DFT results

hexagonal Y3NiSn5 (P-62m)
functional: DFT (r2SCAN)
width of hyperbolic range: 0.00 eV
mean interband ε2 from 800 to 2500 nm: 36

BaGaAs (C2/m)
functional: r2SCAN+rVV10
width of hyperbolic range: 0.05 eV
mean interband ε2 from 800 to 2500 nm: 6.7